Crystal & Symmetry & Theory & Highest polar longitudinal optical phonon frequency [cm⁻¹] \\
\hline
Bi(SO$_3$)F & P2$_1$/m & r2SCAN meta-GGA & 1040 \\